Simulation summary

Calculations on the (102) face of ThCuAsP (P4/nmm) with DFT (r2SCAN) (remark: on (102), nearest to As and Th) yield an energy barrier for NH3 dissociation from the molecularly adsorbed state (r²SCAN) of 0.59 eV, a TS energy for NH3 bond scission calculated with the r2SCAN meta-GGA of -0.46 eV and a r2SCAN energy of NH3 fragments coadsorbed on neighboring sites of -1.56 eV.

With DFT (r2SCAN), we obtain for the (102) face of LaCuAs2 (P4/nmm) (remark: on (102), nearest to As and La) an energy barrier for NH3 dissociation from the molecularly adsorbed state (r²SCAN) of 0.82 eV, a TS energy for NH3 bond scission calculated with the r2SCAN meta-GGA of -0.05 eV and a r2SCAN energy of NH3 fragments coadsorbed on neighboring sites of -0.99 eV.